IrSbS(110) (Pmn2_1), t_film = 12.1 Å; PBE0@PBE; electron affinity 4.30 eV
HfTiO4 (C2/m), (110) surface, 7.2 Å film; PBE+U; ionisation energy 7.27 eV